DFT results

Calculations on a surface Ru atom (bonded to 9 Ru, and to C and Hf of the adsorbate; 0.1 Å above the adsorbate-free surface's top heavy atom; one of 2 alike) beside intact adsorbed Hf(MeCp)2Me(OMe) on clean Ru(0001) (at a coverage of 0.63/nm²) with r²SCAN ΔSCF on r²SCAN+rVV10 geometries (remark: its lab check passed, but had no case like this; partly dissociated, with a bond stretched by over 18%; at best metastable, as a reacted form is lower) yield a binding energy of the Ru 3d5/2 photoemission line (zero at the Fermi level, calibrated using one measured line) of 279.75 eV, a ΔBE(Ru 3d5/2) vs. the substrate peak of -0.25 eV, an initial-state Ru 3d5/2 chemical shift referenced to the substrate signal of -0.30 eV and a final-state relaxation term in BE(Ru 3d5/2) − BE(substrate Ru 3d5/2) of 0.05 eV.